crystal  symmetry  functional  remark  result
LiCo2GaSe4  I-42m, #121  SCAN+rVV10  doubtful: it includes the strain energy of another functional's geometry  formation energy -0.6 eV/atom
WGeSi  Cmmm, #65  WC  -  density of states within about 0.2 eV of the Fermi level 0.175 states/eV per atom